{"compound": "WSi2", "space_group": "C222", "system": "temperature: 600, bands: hse06, doping: 20", "method": "Boltzmann transport at a constant relaxation time (r2SCAN's bands fitted to HSE06's, with spin-orbit coupling)", "n-type Seebeck coefficient S (CRTA, n = 10²⁰ cm⁻³, T = 600 K) [μV K⁻¹]": -81, "transport effective mass of electrons for n = 10²⁰ cm⁻³ at 600 K [m_e]": 0.31, "Fermi surface complexity factor at 600 K for an electron concentration of 10²⁰ cm⁻³": 3.2, "p-type Seebeck coefficient S (CRTA, p = 10²⁰ cm⁻³, T = 600 K) [μV K⁻¹]": 0.0, "conductivity effective mass at a hole concentration of 10²⁰ cm⁻³ and 600 K [m_e]": 0.57, "complexity factor N_v*K* at a hole doping level of 10²⁰ cm⁻³ and T = 600 K": 1.1}
{"compound": "HgPbS", "space_group": "P2_1/m", "system": "temperature: 600, bands: hse06, doping: 20", "method": "Boltzmann transport at a constant relaxation time (r2SCAN's bands fitted to HSE06's, with spin-orbit coupling)", "n-type Seebeck coefficient S (CRTA, n = 10²⁰ cm⁻³, T = 600 K) [μV K⁻¹]": -199, "transport effective mass of electrons for n = 10²⁰ cm⁻³ at 600 K [m_e]": 0.36, "Fermi surface complexity factor at 600 K for an electron concentration of 10²⁰ cm⁻³": 4.8, "power factor S²σ at optimal electron doping at 600 K for a relaxation time of 10 fs [μW/(cm K²)]": 65.9, "peak thermoelectric power factor (PF) for electrons along the most favorable axis at 600 K with a constant relaxation time of 10 fs [μW/(cm K²)]": 87.5, "peak σS² along the most favorable axis relative to σS² along the least favorable axis at equal n-type doping (600 K)": 2.1}
{"compound": "lutetium bismuthide (LuBi)", "space_group": "P-6m2", "system": "temperature: 600, bands: hse06, doping: 20", "method": "Boltzmann transport at a constant relaxation time (r2SCAN's bands fitted to HSE06's, without spin-orbit coupling)", "n-type Seebeck coefficient S (CRTA, n = 10²⁰ cm⁻³, T = 600 K) [μV K⁻¹]": -18, "transport effective mass of electrons for n = 10²⁰ cm⁻³ at 600 K [m_e]": 0.29, "Fermi surface complexity factor at 600 K for an electron concentration of 10²⁰ cm⁻³": 15.8, "power factor S²σ at optimal electron doping at 600 K for a relaxation time of 10 fs [μW/(cm K²)]": 85.0, "peak thermoelectric power factor (PF) for electrons along the most favorable axis at 600 K with a constant relaxation time of 10 fs [μW/(cm K²)]": 131.7, "peak σS² along the most favorable axis relative to σS² along the least favorable axis at equal n-type doping (600 K)": 2.1}
{"compound": "Ga2Os", "space_group": "I4/mmm", "method": "Boltzmann transport at a constant relaxation time (r2SCAN's bands fitted to HSE06's, with spin-orbit coupling)", "n-type Seebeck coefficient S (CRTA, n = 10²⁰ cm⁻³, T = 600 K) [μV K⁻¹]": -242, "conductivity effective mass at a hole concentration of 10²⁰ cm⁻³ and 600 K [m_e]": 0.21, "p-type Seebeck coefficient S (CRTA, p = 10²⁰ cm⁻³, T = 600 K) [μV K⁻¹]": 125, "peak σS² along the most favorable axis relative to σS² along the least favorable axis at equal n-type doping (600 K)": 1.8, "p-type power factor anisotropy at 600 K (best-axis peak over worst-axis value at the same doping)": 1.8, "Fermi surface complexity factor at 600 K for an electron concentration of 10²⁰ cm⁻³": 4.5}